{"compound": "cubic LiTaIrGa", "space_group": "#216", "method": "HSE06", "computed smallest direct gap [eV]": 2.106, "hole mass (harmonic mean over directions) [m_e]": 0.327}
{"compound": "RbTlSe", "space_group": "R3m", "system": "on the lattice of RbTlS", "method": "HSE12s+SOC", "computed smallest direct gap [eV]": 1.857}
{"compound": "TiPtSi", "space_group": "F-43m", "method": "HSE06", "computed smallest direct gap [eV]": 2.636}
{"compound": "NaSbSe2", "space_group": "R-3m", "method": "SCAN0", "computed smallest direct gap [eV]": 2.166, "measured": "NaSbSe2 (Fm-3m): band gap = 1.3 eV (298 K, approximate)"}
{"compound": "CaZnBr2", "space_group": "R-3m", "system": "on the lattice of CaHgBr2", "method": "DSH", "computed smallest direct gap [eV]": 4.238}
{"compound": "trigonal AlSiS3", "space_group": "#162", "system": "with the lattice vectors of InSiS3", "method": "DD-RSH-CAM", "computed smallest direct gap [eV]": 3.729}
{"compound": "orthorhombic YBi3O4Se2", "space_group": "#38", "method": "HSE12s", "computed smallest direct gap [eV]": 2.598}
{"compound": "hexagonal hafnium monosulfide (HfS)", "space_group": "#186", "method": "M06-SX", "computed smallest direct gap [eV]": 0.578}
{"compound": "orthorhombic HfSnO4", "space_group": "#65", "system": "pressurized to 5 GPa", "method": "sX-LDA", "computed smallest direct gap [eV]": 4.474}
{"compound": "Mg2KInS4", "space_group": "I-42m", "method": "r2SCAN+D4", "computed smallest direct gap [eV]": 2.967}
{"compound": "rhombohedral NaLi2BiI6", "space_group": "#146", "system": "+3% biaxial strain parallel to (0001)", "method": "DD-RSH-CAM+SOC", "computed smallest direct gap [eV]": 2.900}
{"compound": "rhombohedral NaBi2TaO6", "space_group": "#146", "system": "-1.5% biaxial strain parallel to (10-10)", "method": "r2SCAN+D3(BJ)-ATM", "computed smallest direct gap [eV]": 3.578}